Calculated properties

SiH4 adsorbed on Si-terminated NbSi2(10-12) precovered with 7.8 CH3O per nm², 1.53 nm² cell
functional: r²SCAN+rVV10//rev-vdW-DF2
remark: the same calculation in rev-vdW-DF2 missed its lab check on clean surfaces; the surface itself rearranges; an adsorbed state may be short-lived; it may split as it lands; it binds differently on the clean surface
adsorption energy penalty vs. the clean surface (positive = weaker binding): 0.73 eV

(111) surface of TiN with a full NH overlayer where the next nitrogen layer would lie, Cl atom (in Cl3Zr; bonded to Zr; accepting an H bond from N; one of 3 alike) of the adsorbed product of the step N-H* + ZrCl4 → N-ZrCl3* + HCl, at a coverage of 1.08/nm²
functional: r²SCAN ΔSCF on r²SCAN+rVV10 geometries
remark: not checked against measurements; an idealized termination; the product may have lower forms
ΔBE(Cl 2p3/2) vs. Cl bonded to Zr in ZrCl4(g) (adsorbate-free surface work function Φ added): -5.07 eV
Cl 2p3/2 BE shift, initial-state part (adsorbate-free surface WF added, reference: Cl bonded to Zr in gas-phase ZrCl4): -3.34 eV
Cl 2p3/2 BE shift due to final-state effects, referenced to Cl bound to Zr in ZrCl4 vapor (WF of the adsorbate-free surface added to the BE): -1.73 eV

unpassivated monoclinic WO3(001) surface, reaction NH3 → NH2* + H* (dissociative adsorption), A = 1.08 nm² per surface cell
functional: HSE06-D3(BJ)//r²SCAN+rVV10
remark: r2SCAN+rVV10 missed its lab check on barriers; the saddle may be that of another motion
activation energy with respect to the adsorbed reactant: 2.17 eV
transition-state energy relative to the separated reactants: 0.78 eV
reverse activation barrier E_a(rev): 0.04 eV

the aqueous oxidation of the Si-B bond of SiF3-BH3⁻ (a cluster model of boron-doped silicon) by peracetic acid, 3 further explicit waters, etchant at 1 mol/L, multistep oxidation
functional: PBE0-D3(BJ)/SMD//B3LYP-D4
remark: this method missed its lab check; the change with temperature is unreliable
log10 of the pseudo-first-order Eyring rate constant per bond in s⁻¹ at 80 °C and 1 mol/L etchant: -4.0

cubic gallium phosphide, substitutional Mg impurity at the Ga site neighboring a substitutional O impurity at the P site, -1 charge state, S = 1/2, symmetry close to Cs
functional: PBEsol on HSE06 geometries
summed spin population Σρ(Ga): 0.54 electrons
summed spin population Σρ(Mg): 0.04 electrons
summed spin population Σρ(O): 0.09 electrons
summed spin population Σρ(P): 0.33 electrons

bare RuO2(110), ordered monolayer of the sulfonic acid C6H6O3S (R-SO3H → RSO3* + H*, R = phenyl, H* on a surface anion), 5.1 molecules per nm², 2 per cell
functional: optB88-vdW on rev-vdW-DF2 geometries
remark: this kind of calculation missed its lab check; r2SCAN+rVV10's magnetism here may be an artefact; such changes were mostly too negative; noisy by about 0.05 eV; not every molecule is bonded to the surface; without spin, though the layer may be magnetic
work function shift ΔΦ on coating: 0.72 eV

gaseous SiH(NiPr2), name: (diisopropylamido)hydridosilicon
functional: binary-encounter-Bethe (BEB) theory on G0W0 levels//ωB97X-D3(BJ)
remark: not checked against measurements
electron-impact ionisation rate coefficient for Maxwellian electrons at kT = 2 eV: 8.6e-16 m³/s
electron-impact ionisation rate coefficient for Maxwellian electrons at kT = 3 eV: 6e-15 m³/s
electron-impact ionisation rate coefficient for Maxwellian electrons at kT = 5 eV: 3.6e-14 m³/s
electron-impact ionisation rate coefficient for Maxwellian electrons at kT = 10 eV: 1.8e-13 m³/s

a C vacancy with added 4 H near the interface of nitrided SiO2 on the polar faces of 4H-SiC, 3.8 Å into the 4H-SiC from interface 1, the Si face, (0001), of 4H-SiC against nitrided SiO2
functional: HSE06
remark: one site in one model; this method missed its lab check
Fermi-contact term A_iso for Si-29, atom of highest spin density, q = +1: -53.7 MHz

monoclinic hafnia, substitutional Al impurity at the Hf site neighboring a missing O atom, on O bonded to 3 Hf at 2.08 Å on average, magnetization 1 μB per cell at charge +2 and 0 μB per cell at charge +1, not the lowest-energy form at charge +1
functional: HISS
remark: such values missed their lab check
effective phonon frequency ħΩ for charge state +2 in the +2/+1 configuration coordinate diagram: 22 meV
E(q = +1, R_eq of q = +2) − E(q = +1, R_eq of q = +1): 1.77 eV
S (q = +1, from the q = +2 geometry): 54
effective phonon frequency ħΩ for charge state +1 in the +2/+1 configuration coordinate diagram: 30 meV
emission linewidth at 0 K for electron capture by the +2 charge state: 0.51 eV

non-passivated (11-20) surface of 4H-SiC, C atom (in C4H12NSi; bonded to 3 H and N; one of 2 alike) of reacted SiMe3(NMe2) (split into C4H12NSi (on C and Si) and CH3 (on Si)), at a coverage of 0.93/nm²
functional: HSE06 ΔSCF on r²SCAN+rVV10 geometries
remark: not checked against measurements; other products may be lower
C 1s core-electron binding energy (CEBE) relative to that of C with 3 H and one N as bonded neighbours in the free Me3SiNMe2 molecule: 0.02 eV

rutile GeO2 (P42/mnm) with a 4.17% Ti fraction on the Ge sublattice (1.5×10²¹ cm⁻³), regularly spaced neutral dopants, constrained to the pristine r2SCAN cell, no SO coupling
functional: TASK on r²SCAN geometries
remark: not checked against measurements
electron–dopant scattering potential (rms matrix element × cell volume) for states 0.73 Å⁻¹ apart and 1.54 eV from the band edge: 46 eV Å³

CH3CH(CH3)OH* decomposition to CH3CH(CH2)OH* and H* on the (0001) face of ruthenium carrying 2.5 acetylacetonate groups per square nanometer, 1.59 nm² cell, acac: acetylacetonate
functional: rev-vdW-DF2
d(C–H) at the transition state for the bond being cleaved: 1.55 angstrom
absolute value of the transition-state imaginary frequency, frozen slab: 795 cm⁻¹
net adsorbate charge at the transition state from Bader analysis: -0.14 e
ZPE(TS) − ZPE(reactant state): -0.16 eV

AlAs (F-43m) with a substitutional zinc concentration of 1.4×10²¹ cm⁻³ (6.25% of the aluminum sublattice), regularly spaced neutral dopants, constrained to the pristine r2SCAN cell, no SO coupling
functional: HSE06 on r²SCAN geometries
remark: this method missed its lab check
hole optical effective mass: 0.541 m_e
ω_p (unscreened): 1.86 eV

a-InGaZnO (In:Ga:Zn = 2:3:1), O atom (bonded to 2 In and 1 Ga; 3.92 Å from the defect) at interstitial H (charge -1; as H on metal; nearest metals In at 1.7 Å, In at 3.0 Å, Ga at 3.1 Å, Ga at 3.3 Å and Ga at 3.6 Å)
functional: LAK on r²SCAN geometries
remark: such values missed their lab check; a learned potential made the glass; usually not the lowest form at this charge
C_Q(¹⁷O): 4.56 MHz

dissociation step *SiH3SiHSiH2 → *SiH3SiH + *SiH2 on the (110) facet of CoSi2 terminated by both Co and Si
functional: harmonic transition-state theory on optB88-vdW//rev-vdW-DF2
remark: the same calculation in rev-vdW-DF2 missed its lab check on barriers; the saddle has no imaginary mode on a rigid slab; the barrier may be too low, as DFT didn't follow the whole path
base-10 logarithm of the forward reaction rate constant in s⁻¹ at 200 °C: 10.7
base-10 logarithm of the forward reaction rate constant in s⁻¹ at 300 °C: 11.1
base-10 logarithm of the forward reaction rate constant in s⁻¹ at 400 °C: 11.4
log10 of the reverse rate constant in s⁻¹ at 300 °C, per site at unit coverages: 7.3

restructured clean m-ZrO2(001) after adsorption of 0.9 HBr molecules per nm², surface area of 1.07 nm² per cell
functional: r²SCAN+rVV10
number of broken back bonds per cell: 0

C2H2* → CHC* + H* on the Mo/Si-terminated (110) surface of tetragonal MoSi2
functional: optB88-vdW//rev-vdW-DF2
remark: not checked against measurements
ΔE_rxn (species adsorbed separately): 1.11 eV

Tl-doped Si3Ge (P-4m2, 1.5×10²¹ cm⁻³, 12.5% of Ge sites substituted), ordered-alloy model without spin-orbit coupling, periodic arrangement of neutral dopant atoms, undoped bulk r2SCAN cell dimensions
functional: HSE06 on r²SCAN geometries
remark: not checked against measurements; the band is ill-defined at some k-points
E_V − E_F: 0.409 eV
conduction band minimum relative to the Fermi level: 0.994 eV

bare (010) facet of β-phase Ga2O3, band of the antisymmetric Si-C stretch of CH3 bonded to Si (mixed with the rock of CH3 bonded to Si; one mode per cell) at the reacting site after the step SiMe3(NMe2) → SiMe3* + NMe2*, in-plane cell area of 1.4 nm²
functional: rev-vdW-DF2
remark: such values missed their lab check in r2SCAN+rVV10; the product may have lower forms
ω_harm: 661 cm⁻¹

Ge DB with Ge_2O backbonding near the Al2O3/Ge(001) interface, 0.3 Å into the Ge from interface 2, the lower (001) face of Ge against Al2O3, total charge 0, reaction: Ge• + H2 → Ge-H + H
functional: HISS
remark: one path at one site in one model; an end point may not be fully relaxed; not checked against measurements
reaction energy for infinitely separated reactants and products: 1.49 eV

zirconium carbide [Fm-3m], W diffusion by exchange with a vacancy, substituting for Zr, as a complex with a vacant Zr site
functional: r2SCAN
remark: not checked against measurements; a lower path may be missing; activation energies built on it missed their lab check
migration energy for three-dimensional diffusion: 6.00 eV
highest transition-state energy among the impurity hops, referenced to the ground-state impurity–vacancy complex: 6.00 eV

AlCl3 adsorbed on the Al/Ni-terminated (110) surface of NiAl at an acetylacetonate precoverage of 2.4 nm⁻², 1.64 nm² cell, acac: acetylacetonate
functional: RPBE//rev-vdW-DF2
remark: the same calculation in rev-vdW-DF2 missed its lab check on clean surfaces
adsorption energy E_ads (negative = bound): -0.07 eV

AsH3 adsorbate on a clean AlN(10-10) substrate, coverage 1.08 × 10¹⁴ cm⁻², molecular state
functional: r²SCAN+rVV10
remark: at best metastable, as a reacted form is lower in r2SCAN+rVV10
net Bader charge of the adsorbate: -0.02 e
adsorbate-induced shift of the vacuum level: -0.65 eV

interstitial H near the interface of h-BN on monolayer WSe2, 0.5 Å into the monolayer WSe2 from interface 2, bonded to 1 N at charge +1, bonded to 1 B at charge -1
functional: HSE06+D3(BJ)
remark: one site in one model; includes a wider rearrangement of the stack; not converged with the cell's size; this method missed its lab check
(+1/-1) charge transition level above the VBM of monolayer WSe2: 1.28 eV
(+1/-1) charge transition level relative to the monolayer WSe2 CBM, measured downward: 0.47 eV
transition level above valence band of h-BN (+1/-1): 2.78 eV
transition level below conduction band of h-BN (+1/-1): 2.75 eV